DFT results

DFT-PBEsol run on monoclinic ZnCdSSe in Cm, (001)-plane biaxial strain: +0.5% (remark: doubtful) finished: one-third of the trace of the high-frequency dielectric tensor = 6.825, directionally averaged long-wavelength refractive index = 2.612